According to rev-vdW-DF2, the reaction 5 Ti(C6H6)2(g) + 6 Si2Cl6(g) → Ti5Si3(s) + 10 C6H6(g) + 9 SiCl4(g) (remark: this method missed its lab check, putting depositions too far uphill) has an electronic reaction energy of -6.16 eV, a reaction free energy with each gas at 1 bar (200 °C) of -10.97 eV, a reaction free energy with each gas at 1 bar (300 °C) of -11.94 eV and a reaction free energy with each gas at 1 bar (400 °C) of -12.89 eV.